DFT results

Compound  Space group  System  Theory  Calculated band gap [eV]
ordered Ir2Te1.25S1.75  P1, #1  -  HSE06 hybrid DFT  0.50
Nb5Mo  P4/mmm  (110) surface, 9.2 Å film  HSE06 hybrid DFT  0.00
Bi2 Cs5 Cu1  R-3m, #166  (11-20)-oriented surface, 9.7 Å thin film  HSE06 hybrid DFT  0.32
Pb1 Se2 Sn1  P21/m, #11  -  rev-vdW-DF2  0.53
NbPt4Pd2  C2/m  (110) surface, 10.7 Å film  DFT (PBEsol)  0.00
Al3 Ni1 Rh2  P4/mmm, #123  (110)-oriented surface, 8.4 Å thin film  HISS  0.00
Al1 Fe2  -  (0001) film, ≈10-Å-thick layer, film plane {111} in the underlying cubic frame  mBEEF  0.00
Co1 Cr1 P1  Pnma, #62  (001)-oriented surface, 6.6 Å thin film  vdW-DF-C09  0.00
Ga4 N1 P2 Sb1  P3m1, #156  (11-20)-oriented surface, 3.8 Å thin film  r2SCAN meta-GGA  2.14
Cd2 Pb3 S8 Sn3  Pmm2, #25  -  DFT-LDA  0.00
ordered ZrTe0.5Se1.5  Pmn21, #31  -  rev-vdW-DF2  0.00
Ca2Rh2Sb  C2/c  (100) surface, 19.2 Å film  HSE06 hybrid DFT  0.00